Computed values

C4H12F10N2Th2 [P2_1/c] by r2SCAN+rVV10 → bulk modulus B0 55 GPa
CeCoC2 [Cc] by r2SCAN → 46 component of the elastic stiffness tensor in Voigt notation 6.3 GPa
ScMg2Au4Al [R-3m] by r2SCAN → volume 17.6 Å³/atom
Y6C2Te3Se [C2/m] by r2SCAN → calculated band gap 0.00 eV
Mg2TaWO6 [R3] by r2SCAN+U → hole effective mass in the ab plane 18 m0, hole effective mass along c 40 m0
Hg4ZnTe5 [R3m] by r2SCAN+rVV10 → Hg 5d electron count per atom (filled states) 10, occupied Hg 5d band center relative to the Fermi level -7.13 eV, Zn 3d electron count per atom (filled states) 10, occupied Zn 3d band center relative to the Fermi level -7.31 eV, Te 5s electron count per atom (filled states) 1.9, occupied Te 5s band center relative to the Fermi level -11.42 eV
FeNi2Pt9 [P4/mmm] by r2SCAN → local magnetic moment on Fe 3.54 μ_B, local magnetic moment on Ni 0.99 μ_B
SrCoZr2N4 [Cmcm] by r2SCAN → electric field gradient (EFG) Vzz at strontium nuclei -4.69 ×10²¹ V/m², strontium electric field gradient (EFG) asymmetry parameter 0.07, Sr NQCC (absolute value) 34.6 MHz, highest-frequency Sr NQR line 5.76 MHz, electric field gradient (EFG) Vzz at cobalt nuclei 3.13 ×10²¹ V/m², cobalt electric field gradient (EFG) asymmetry parameter 0.93